Crystal; System; Functional; Remark; Result
V_O–Cl complex near the interface of SiO2 with Si3N4; 0.2 angstroms inside the Si3N4 (amorphous) from interface 1; DFT-HSE06; "one site in one model; the carrier is trapped on other atoms nearby; the defect moves or rebonds away from this site; not checked against measurements"; "binding energy E_b referenced to an isolated Cl atom, positive for a bound state, with the defect charge unchanged at -1 3.14 eV; Cl binding energy with E_F at the conduction band edge of a-Si3N4 (free-atom reference, positive = bound) 3.14 eV"
SiO2/Si0.75Ge0.25(110) strained to Si; Si dangling bond (backed by three Si, a centre of the Pb family) with added Cl near the interface, 0.8 Å deep in Si0.75Ge0.25, measured from interface 2; HISS; "one site in one model; the site was built around H, so may be tight; a lower structure may be missing; not checked against measurements"; "binding energy E_b referenced to an isolated Cl atom, positive for a bound state, with the defect charge unchanged at 0 3.00 eV; E_b vs. free Cl atom (E_F = E_V of Si0.75Ge0.25, positive when bound) 2.98 eV; Cl binding energy E_b (free-atom reference, positive if bound, E_F at Si0.75Ge0.25 midgap) 3.00 eV; E_b vs. free Cl atom (E_F = E_c of Si0.75Ge0.25, > 0 if bound) 3.00 eV"
Si dangling bond (backed by two C and one N) with an added Cl near the nitrided SiO2/4H-SiC(11-20) interface; site 0.7 Å into 4H-SiC from slab interface 2; DFT-r2SCAN; "one site in one model; the site was built around H, so may be tight; a lower structure may be missing; not checked against measurements"; "binding energy E_b referenced to an isolated Cl atom, positive for a bound state, with the defect charge unchanged at 0 4.04 eV; chlorine binding energy referenced to the isolated atom (ε_F = E_VBM of 4H-SiC, positive if favorable) 3.11 eV; chlorine binding energy referenced to the isolated atom (Fermi energy at the center of the 4H-SiC bandgap, positive if favorable) 4.04 eV; binding energy relative to an isolated Cl atom with the Fermi level at the conduction band minimum of 4H-SiC (positive = bound) 3.81 eV"